- the reaction CH3NC(CH3)NCH2* + O* → CH3NC(CH3)NCH* + OH* on Ru(10-11): optB88-vdW//rev-vdW-DF2 (remark: the same calculation in rev-vdW-DF2 missed its lab check) activation energy Ea (reference: reactants adsorbed separately) 1.33 eV
- CH2C(O)CHC* + O* → CHC(O)CHC* + OH* step on the (110) surface of Mo: rev-vdW-DF2 (remark: this method missed its lab check) activation energy Ea (reference: reactants adsorbed separately) 1.59 eV